{"compound": "hcp Au", "system": "substitutional Ni (NiAu), 1-in-36 replacement", "method": "PBEsol", "electronic density of states near the Fermi level (within about 0.4 eV) [states/eV per atom]": 0.393}
{"compound": "Be2 Si2 Ta1 Y1", "space_group": "P-3m1", "system": "neutral Ta vacancy (VTa), 24-atom host supercell", "method": "PBEsol", "electronic density of states near the Fermi level (within about 0.4 eV) [states/eV per atom]": 0.320}